DFT-HSE06 predicts that TlIF4 (I4/mcm) (remark: without LO-TO splitting) has a highest Γ-point phonon frequency of 513 1/cm.

DFT-r2SCAN gives SrSiTeO₆ (P312) (remark: without LO-TO splitting) a highest Γ-point phonon frequency of 754 1/cm.